First-principles data

## Al2O3 (R-3c), Co migration by the interstitial mechanism, corundum, charge +3
r2SCAN results
remark: only the highest hops were relaxed with spin polarisation; At the saddle of hop 2, ⟨S²⟩ is above 1, so a quintet or higher spin is mixed in too; At the saddle of hop 2 the triplet is lower still, by 0.44 eV, so the defect may change its spin there; Yamaguchi's spin projection, with the triplet's ⟨S²⟩ of 2.19, would put the pure singlet at the saddle of hop 2 at roughly 4.6 eV
migration energy along at least the [0 0 1] direction: 3.89 eV